{"formula": "Mo2RuNi", "sg": "I4/mmm", "case": "(100) surface, 7.6 Å film", "xc": "HSE", "remark": "doubtful: it includes the strain energy of another functional's geometry", "E_surf [J/m²]": 3.1}
{"formula": "MgScNiCu", "sg": "F-43m", "case": "(110) surface, 6.6 Å film", "xc": "GGA-PBEsol", "E_surf [J/m²]": 1.4}
{"formula": "TlInF3", "sg": "I4/mmm, No. 139", "case": "(100) face, 8.6 Å thick", "xc": "r²SCAN", "E_surf [J/m²]": 0.3}
{"formula": "SrMgPtGa2", "sg": "Imm2, No. 44", "case": "(100) face, 6.5 Å thick", "xc": "MACE-MPA-0 (machine-learned potential)", "E_surf [J/m²]": 0.8}